Relaxed structures from a DFT study of Zn substituting for Al at the coincidence interface of Al-terminated θ-CuAl2(001) with two sheets of graphene

They can include metastable forms and reference structures, such as a clean host or a free molecule. Learned potentials proposed many of the starting structures, and made any amorphous part.

A slab (Al59C80Cu30Zn), relaxed in r2SCAN+rVV10 with the first 58 atoms held:
170
Lattice="5.9905 5.9905 0 -11.981 5.9905 0 0 0 29.23" pbc="T T F"
C -1.664 1.918 9.841
C -3.055 2.309 9.832
C 0.729 2.502 9.838
C -0.66 2.914 9.816
C -5.859 3.106 9.823
C -1.061 4.307 9.814
C -2.451 4.716 9.832
C -7.655 4.902 9.823
C 1.332 4.911 9.85
C -9.041 5.315 9.835
C -0.06 5.302 9.836
C -5.254 5.507 9.826
C 3.722 5.499 9.838
C 2.335 5.91 9.822
C -11.84 6.102 9.85
C -2.864 6.102 9.829
C -4.254 6.506 9.815
C -9.45 6.704 9.817
C -10.842 7.105 9.822
C 1.934 7.302 9.817
C -8.452 7.706 9.832
C 0.545 7.71 9.835
C -4.659 7.897 9.829
C -6.044 8.309 9.832
C -2.257 8.504 9.838
C -8.843 9.097 9.841
C -1.26 9.5 9.814
C -6.454 9.7 9.814
C -7.846 10.1 9.816
C -5.459 10.701 9.836
C 1.737 3.51 9.893
C -3.456 3.708 9.882
C -4.858 4.113 9.86
C -6.648 5.902 9.86
C 4.729 6.506 9.893
C -0.46 6.701 9.895
C -1.862 7.109 9.878
C -7.053 7.305 9.882
C -3.652 8.898 9.878
C -4.059 10.301 9.895
Cu -1.098 0.675 12.141
Cu 1.895 3.673 12.141
Cu -3.961 3.789 12.129
Cu -6.971 6.799 12.129
Cu -0.973 6.787 12.128
Cu -3.974 9.788 12.128
Al -3.086 1.701 13.387
Al -0.11 2.755 13.391
Al -7.935 4.728 13.38
Al -1.942 4.727 13.384
Al 3.975 4.66 13.391
Al -10.982 5.792 13.383
Al -4.933 5.828 13.38
Al 1.022 5.769 13.383
Al -9.06 7.675 13.387
Al -3.03 7.73 13.375
Al -6.034 8.819 13.384
Al -0.043 8.815 13.38
C -0.229 1.532 6.487
C -3.029 2.327 6.487
C -4.423 2.73 6.487
C -0.633 2.926 6.486
C -2.026 3.329 6.486
C 1.763 3.525 6.488
C 0.37 3.928 6.487
C -4.827 4.124 6.487
C -6.22 4.527 6.487
C 2.766 4.527 6.487
C -2.43 4.723 6.487
C -3.824 5.126 6.487
C -9.02 5.322 6.486
C -0.034 5.322 6.487
C -10.413 5.725 6.486
C -1.427 5.725 6.488
C -6.624 5.921 6.487
C 2.362 5.921 6.486
C -8.017 6.324 6.487
C 0.969 6.324 6.486
C -4.227 6.52 6.486
C 4.758 6.52 6.488
C -5.621 6.923 6.487
C 3.365 6.923 6.487
C -10.817 7.119 6.486
C -1.831 7.119 6.489
C -3.225 7.522 6.488
C -8.421 7.718 6.487
C 0.565 7.718 6.487
C -9.814 8.121 6.487
C -0.828 8.122 6.487
C -6.025 8.317 6.487
C -7.418 8.721 6.486
C -3.628 8.916 6.489
C -5.022 9.32 6.487
C -1.232 9.515 6.486
C -2.626 9.919 6.487
C -7.822 10.114 6.486
C -5.426 10.713 6.487
C -6.819 11.117 6.487
Cu -1.042 0.732 14.515
Cu 1.952 3.729 14.52
Cu -3.999 3.766 14.504
Cu -6.996 6.763 14.503
Cu -1.006 6.762 14.508
Cu -3.997 9.755 14.508
Al 1.015 1.688 15.72
Al -1.968 2.795 15.706
Al -6.051 4.716 15.695
Al -0.078 4.7 15.716
Al -9.05 5.808 15.71
Al -3.056 5.81 15.71
Al 2.908 5.784 15.719
Al -4.953 7.704 15.709
Al 1.036 7.705 15.71
Al -7.96 8.793 15.71
Al -1.952 8.804 15.713
Al -6.06 10.688 15.717
Cu -1.028 0.75 16.911
Cu 1.97 3.739 16.917
Cu -4.009 3.759 16.903
Cu -7.006 6.755 16.905
Cu -1.011 6.752 16.907
Cu -4.007 9.75 16.905
Al -3.054 1.724 18.088
Al -0.057 2.782 18.102
Al -7.971 4.726 18.092
Al -1.98 4.721 18.094
Al 4.003 4.717 18.107
Al -10.991 5.765 18.121
Al -4.981 5.785 18.085
Al 1.01 5.777 18.094
Al -9.043 7.706 18.102
Al -3.044 7.712 18.084
Al -6.037 8.783 18.095
Al -0.05 8.78 18.093
Cu -1.033 0.772 19.303
Cu -4.016 3.758 19.298
Cu 1.976 3.752 19.315
Cu -1.015 6.749 19.304
Cu -7.007 6.755 19.303
Cu -3.996 9.731 19.297
Zn -6.103 10.652 20.424
Al 1.023 1.701 20.471
Al -1.965 2.819 20.462
Al -6.064 4.712 20.467
Al -0.069 4.707 20.48
Al -9.061 5.797 20.459
Al -3.063 5.798 20.469
Al 2.924 5.805 20.474
Al -4.955 7.692 20.464
Al 1.028 7.701 20.474
Al -7.945 8.806 20.483
Al -1.951 8.795 20.465
Cu -1.03 0.785 21.735
Cu -4.019 3.755 21.742
Cu -3.987 9.724 21.725
Cu 1.989 3.753 21.766
Cu -7.01 6.762 21.753
Cu -1.015 6.75 21.753
Al -3.087 1.7 22.72
Al -0.098 2.841 22.714
Al -7.945 4.7 22.721
Al -1.948 4.679 22.721
Al 4.09 4.692 22.697
Al -10.98 5.757 22.663
Al -4.937 5.821 22.717
Al 1.073 5.841 22.715
Al -9.138 7.615 22.697
Al -3.097 7.66 22.709
Al -6.065 8.846 22.697
Al -0.113 8.841 22.711
